Computed values

unsupported 6-cation-layer (010) slab cleaved from ferroelectric o-ZrO2 (Pca21), c as the polar axis, uptake of 2 HF per surface in a 27 Å² cell; r2SCAN+rVV10 (remark: not checked against measurements); effective coordination number (ECN) in cation layer 1 from the surface, top and bottom averaged: 6.6; effective coordination number (ECN) in cation layer 2 from the surface, top and bottom averaged: 6.8; effective coordination number (ECN) in cation layer 3 from the surface, top and bottom averaged: 6.8